Task: estimate the DFT-PBEsol result for KAgInCl6 in C2.
Answer: lowest optical-branch frequency at the BZ center (negative for an imaginary mode) 41.49 cm^-1

Q: What does PET-OMat-S (machine-learned potential) give for ordered CuIn0.5Al0.5Se2 in No. 121?
A: The lowest optical-branch frequency at the BZ center (negative for an imaginary mode) is 54.03 cm^-1.

Task: estimate the PET-MAD-S 1.6 (machine-learned potential) result for SrPd2Sb in No. 62.
Answer: lowest optical-branch frequency at the BZ center (negative for an imaginary mode) -28.83 cm^-1

Q: What does EAM (force field) give for Co5Ni2 in C2/m?
A: The lowest optical-branch frequency at the BZ center (negative for an imaginary mode) is 147.3 cm^-1.

Q: What does DFT-PBEsol give for K3H2F in No. 71?
A: The lowest optical-branch frequency at the BZ center (negative for an imaginary mode) is 92.51 cm^-1.

Task: estimate the DFT-PBEsol result for YScInN3 in P4/nmm.
Answer: lowest optical-branch frequency at the BZ center (negative for an imaginary mode) 78.56 cm^-1

Q: What does MACE-MPA-0 (machine-learned potential) give for Cu2CoBr4 in No. 121?
A: The lowest optical-branch frequency at the BZ center (negative for an imaginary mode) is 43.82 cm^-1.

Task: estimate the DFT-PBEsol result for Bi3TeSe3 in No. 11.
Answer: lowest optical-branch frequency at the BZ center (negative for an imaginary mode) 18.90 cm^-1